DFT results

| compound | system | method | remark | result |
|---|---|---|---|---|
| a-SiO2 surface with an areal OH density of 4.1 × 10¹⁴ cm⁻² | reaction O-H* + SiH3(NsBu2) → O-SiH3* + HNsBu2 (first ligand exchange; NsBu2 = di-sec-butylamido), 1.45 nm² cell | r2SCAN+rVV10 | one patch of a glass that a learned potential made | zero-point correction to the activation barrier (from an intermediate) -0.02 eV; ZPE correction to the TS energy (relative to separated reactants) -0.09 eV; zero-point correction to the adsorption energy of the unreacted molecule 0.01 eV; zero-point contribution to the reaction energy, with reactants and products each at infinite separation 0.03 eV |
| (01-12) InF3 surface | ligand transfer F* + SiHCl(CH3)2 → H* + SiFCl(CH3)2, which hands H to a top In atom (originally bonded to 6 F), 1.17 nm² cell | r2SCAN+rVV10 | other bonds change too | zero-point correction to the activation barrier (from an intermediate) -0.02 eV; ZPE correction to the transition-state energy (vs. separated reactants) 0.01 eV; zero-point contribution to the reaction energy with reactants and products both at infinite separation -0.04 eV |
| amorphous Si3N4 with 4.3 NH2 and 4.3 NH per nm² | etch step (*N)3Si(NH2) + HF(g) + NH3(g) → (*N)3SiF + NH3(g) + NH3(g) (HF replacing NH2, with NH3 as the proton's relay), at the Si that starts bonded to N at 1.72, N at 1.75, N at 1.77 and N at 1.77 Å, whose 1.72 Å bond breaks, 1.16 nm² cell | r2SCAN+rVV10 | one patch of a glass that a learned potential made; one site of one small amorphous model; the surface is metastable, as it has a lower form | ΔZPE‡ (relative to the adsorbed state) -0.06 eV; zero-point contribution to the pre-reaction co-adsorption energy of the two molecules 0.23 eV |
| otherwise clean InN(10-10) surface | reaction Ga(CH3)2* → GaCH3* + CH3* (decomposition of an adsorbed fragment; the group's CH3 moves to a surface In atom that is three or more bonds from its site, and its Ga atom bonds to a surface N atom that is two bonds from its site) at two bonded surface atoms (In-H and N-Ga(CH3)2), 1.61 nm² cell | r2SCAN+rVV10 | - | zero-point correction to the activation barrier -0.04 eV; difference in zero-point energy between products and reactants (products minus reactants) -0.01 eV |
| F-terminated diamond(100)-(2×1) with one F per dimer atom | etch step (*C)2CF2 + H(g) → (*C)CHF2 + *C• (H• breaking the C-C back bond; once the site has reacted with 1 F2), 1.01 nm² cell | r2SCAN+rVV10 | - | zero-point energy correction to the activation barrier, relative to the adsorbed state 0.06 eV; ZPE correction to the transition-state energy (vs. separated reactants) 0.08 eV; ΔZPE of adsorption before reaction 0.03 eV; ZPE(product) − ZPE(separated reactants) 0.30 eV |
| clean (10-10)-oriented GaN surface | reaction Ga(CH3)3(g) → Ga(CH3)2* + CH3* (dissociative adsorption; Ga(CH3)2 goes to the N atom and CH3 to the Ga atom) at two top atoms that face each other across a trough (bare Ga and bare N), 1.32 nm² cell | r2SCAN+rVV10 | - | ΔZPE‡ (transition state minus adsorbed state) -0.01 eV; ZPE correction to the transition state energy, referenced to the separated reactants 0.01 eV; zero-point correction to E_ads before reaction 0.02 eV; ZPE contribution to the overall reaction energy, from the separated reactants to the product 0.02 eV |
| otherwise H-covered Si(110) | reaction SiH3CH3(g) → SiH3* + CH3* (dissociative adsorption) at two top atoms that face each other across a trough (bare Si and bare Si), 1.25 nm² cell | r2SCAN+rVV10 | - | ΔZPE‡ (transition state minus adsorbed state) -0.01 eV; ZPE correction to the transition state energy, referenced to the separated reactants 0.00 eV; zero-point correction to E_ads before reaction 0.01 eV; ZPE contribution to the overall reaction energy, from the separated reactants to the product 0.05 eV |
| bare (110) surface of rutile GeO2 | etch step CF4(g) → CF3 (on 1 O) + F (on 1 Ge) (CF4 breaking its C-F bond), 1.07 nm² cell | r2SCAN+rVV10 | sensitive to the slab's thickness | ΔZPE‡ (relative to the adsorbed state) -0.01 eV; zero-point energy correction to the TS energy with respect to the isolated reactants 0.01 eV; ΔZPE for reactant adsorption 0.02 eV; ZPE(product) − ZPE(separated reactants) 0.03 eV |
| chlorinated (-111) facet of m-HfO2 carrying 9.2 Cl per square nanometre | ligand transfer Cl* + CF3COOH → CF3COO* + HCl, which hands CF3COO to a top Hf atom (originally bonded to 4 O and 3 Cl), 1.31 nm² cell | r2SCAN+rVV10 | includes the strain of a crowded layer | zero-point energy correction to the activation barrier, relative to the adsorbed state -0.12 eV; ZPE correction to the transition-state energy (vs. separated reactants) -0.10 eV; ΔZPE of adsorption before reaction 0.02 eV |
| Pd(111) bearing 3.8 terrace Br per nm² | etch step *PdBr + *Br → PdBr2(g) (the Pd is an adatom, and takes Br from the terrace), 1.05 nm² cell | r2SCAN+rVV10 | r2SCAN+rVV10's magnetism here may be an artefact; the saddle may be that of another motion | zero-point correction to the activation barrier 0.00 eV |
| clean Ge(111) 2×2 surface with Ge adatoms | reaction SiH2Br2(g) → SiH2Br* + Br* (dissociative adsorption; SiH2Br goes to the Ge rest atom and Br to the Ge adatom) at an adatom and the nearest rest atom (bare Ge and bare Ge), 1.66 nm² cell | r2SCAN+rVV10 | - | ΔZPE‡ (transition state minus adsorbed state) -0.01 eV; ZPE correction to the transition state energy, referenced to the separated reactants 0.00 eV; zero-point correction to E_ads before reaction 0.00 eV; ZPE contribution to the overall reaction energy, from the separated reactants to the product 0.01 eV |
| (110) MgF2 surface | ligand transfer F* + SiHCl(CH3)2 → H* + SiFCl(CH3)2, which hands H to a top Mg atom (originally bonded to 5 F), 1.58 nm² cell | r2SCAN+rVV10 | - | zero-point energy correction to the activation barrier, relative to the adsorbed state -0.06 eV; ZPE correction to the transition-state energy (vs. separated reactants) -0.03 eV; ΔZPE of adsorption before reaction 0.03 eV |
| amorphous InGaZnO4 with 6.9 OH per nm² | reaction O-SiH2Cl* + H2O → O-SiH2(OH)* + HCl (co-reactant's ligand exchange; following O-H* + SiH2Cl2 → O-SiH2Cl* + HCl; the grafted Si is bonded to one O of the surface), 1.16 nm² cell | r2SCAN+rVV10 | one patch of a glass that a learned potential made; other bonds change too; the saddle covers only part of the step | ΔZPE‡ (transition state minus adsorbed state) 0.02 eV; ZPE correction to the transition state energy, referenced to the separated reactants 0.13 eV |
| bare TiN(100) | reaction H2S → SH* + H* (dissociative adsorption), 1.16 nm² cell | r2SCAN+rVV10 | its electronic state is in doubt | ΔZPE‡ (transition state minus adsorbed state) -0.08 eV; ZPE correction to the transition state energy, referenced to the separated reactants -0.03 eV; zero-point correction to E_ads before reaction 0.06 eV; ZPE contribution to the overall reaction energy, from the separated reactants to the product 0.10 eV |
| bare monoclinic WO3(001) | etch step Br2(g) → Br (on 1 O) + Br (on 1 W) (Br2 breaking its Br-Br bond), 1.08 nm² cell | r2SCAN+rVV10 | - | zero-point energy correction to the activation barrier, relative to the adsorbed state -0.01 eV; ZPE correction to the transition-state energy (vs. separated reactants) 0.01 eV; ΔZPE of adsorption before reaction 0.02 eV; ZPE(product) − ZPE(separated reactants) 0.03 eV |
| Ru(10-10) with 9.8 F per nm² on its terrace | etch step *RuO2 + *F → RuO2F(g) (the Ru is an adatom, and takes F from the terrace), 0.92 nm² cell | r2SCAN+rVV10 | r2SCAN+rVV10's magnetism here may be an artefact | zero-point correction to the activation barrier -0.01 eV |